Simulation summary

When the band of the bend of SiH bonded to two Si (mixed with the bend of H bonded to two Si; the lower in wavenumber of 2 such; one mode per cell) at the reacting site after the step Cl* + H* → HCl(g) (with both atoms from the first of two neighbouring top atoms that aren't dimerised (SiH-Cl and SiH-H); each site atom also has an outer H) on otherwise H-covered Si(001)-2×1 (2.4 nm² cell) is calculated with r²SCAN+rVV10 (remark: the product may have lower forms), the fraction of the band's vibrational character from the assigned motion is 69 %.

When the deposition of MoSi2(s) from MoCl4(g) and 2 Si2H6(g), releasing 2 SiCl2(g) and 6 H2(g) is calculated with ωB97M(2) with measured sublimation enthalpies and rev-vdW-DF2's formation energy of the solid (remark: the same calculation in ωB97M-V missed its lab check), the reaction enthalpy at 298 K is -2.62 eV.

When the Σ51 (551)[1-10] symmetric tilt grain boundary in CsCl-type RuAl is calculated with LAK + Landauer transport (remark: the same calculation in r2SCAN missed its lab check on pure metals' clean boundaries), the resistance–area product (RA) is 0.543 fΩ m², the mean electron reflection probability is 42.6 % and the ballistic Landauer conductance per unit area is 0.7843 ×10¹⁵ S/m².

When an ordered monolayer of the thiol C8H18S (R-SH → RS* + ½ H2, R = octyl) on clean silver (111) surface (packing density 3.97 molecules/nm², 2 per supercell) is calculated with r²SCAN+rVV10 on rev-vdW-DF2 geometries (remark: this kind of calculation missed its lab check; without the metal adatoms that real thiolates bind; such changes were mostly too negative), the Φ_coated − Φ_uncoated is -0.71 eV.

When the reaction [C5H7O2]* + WCl5 → Cl* + [C5H7O2]WCl4* at a full inhibitor layer of acetylacetone (enol) (bound by Hacac + OH* → C5H7O2* + H2O; 3.6 per nm²), less one molecule per cell, on a-Al2O3 (7.2 OH/nm²) (supercell area 1.11 nm², p_gas = 10 Pa) is calculated with transition-state theory on HSE06-D3(BJ)//r²SCAN+rVV10 (remark: not checked against measurements; a surface atom is drawn up, over an unknown barrier; from a constrained structure, not a true saddle; includes a rearrangement of the surface; one patch of a glass that a learned potential made; the product can fall back, so it assumes a further step that takes 1 s; the slab has a lower form; with estimated vibrations), the log10 of the net rate per site in s⁻¹ at 250 °C, for this reaction in the absence of competing ones is -1.3, the log10 of the net rate per site in s⁻¹ at 400 °C, for this reaction in the absence of competing ones is -4.2 and the log10 of the net rate per site in s⁻¹ at 550 °C, for this reaction in the absence of competing ones is -6.0.

When a single Br atom on freestanding pristine 1L h-BN (at the top of the permeation barrier) is calculated with rev-vdW-DF2 on r²SCAN+rVV10 geometries (remark: bonds of the sheet break open), the total m_spin is 1 μ_B.

When gallium-site technetium in ZnGaInO4 in P2/m (with its cations ordered, net spin 1 μB at charge +3 and 2 μB at charge +2) is calculated with HISS (remark: such barriers missed their lab check, and real ones can be far lower), the electron capture barrier Eb (classical, CCD, initial charge state q = +3) is 1.23 eV, the Eb (Marcus), electron capture, q = +3 is 1.37 eV, the height of the crossing point above the initial-state minimum in the configuration coordinate diagram, hole capture at q = +2 is 0.07 eV and the hole capture barrier from Marcus theory (initial charge state +2) is 0.07 eV.

We ran B3LYP-D4/C-PCM on the transition state in the aqueous cleavage of the Ge-Si bond of GeH(SiH3)(OH)-SiH3 (a cluster model of SiGe) by water (3 further explicit waters, in pure water, direct path with no adduct; at this point: Ge-O forms, Ge-Si breaks and H transfer) and found that its Ge–Si distance to the leaving group is 3.349 Å, its unsigned wavenumber of the imaginary mode is 103 cm⁻¹, its Ge···O distance for the bond being formed is 1.926 Å and its angle θ between the incipient bond and the bond to the leaving group (LG) is 71 deg.